Simulation summary

DFT-r2SCAN gives trigonal Nb$_{2}$HoCs$_{3}$O$_{8}$ [P$\bar{3}$m1, #164] an effective mass of holes in the a–b plane of 4.9 mₑ and a hole eff. mass (c direction) of 3.7 mₑ.

DFT-r2SCAN predicts that ScNiRhSn [F-43m] has a Sc 3d orbital occupancy per atom of 1.9, a centroid of the occupied Sc 3d PDOS (E$_{F}$ = 0) of -2.62 eV, a Ni 3d orbital occupancy per atom of 8.9, a centroid of the occupied Ni 3d PDOS (E$_{F}$ = 0) of -2.02 eV, a Rh 4d orbital occupancy per atom of 8.5 and a centroid of the occupied Rh 4d PDOS (E$_{F}$ = 0) of -2.78 eV.

r2SCAN+rVV10 gives NaSr2Cd2Sb3 [Pnma] a d$_{NN}$(Cd–Sb) of 2.81 Å, a d$_{NN}$(Sr–Sb) of 3.27 Å and a d$_{NN}$(Na–Sb) of 3.30 Å.

DFT-r2SCAN gives orthorhombic PdNb$_{2}$Ta$_{2}$ [Fmmm, #69] an unscreened Drude plasma frequency ħω_p of 5.57 eV, a lowest bare plasma energy over all polarisations of 4.41 eV, a ħω of the lowest plasmon of 14.06 eV, a −ε$_{1}$/ε$_{2}$ at 633 nm of 0.35, an opaque-surface solar absorptance α$_{sol}$ of 33 % and a luminous transmittance of a 10 nm thick film of 22 %.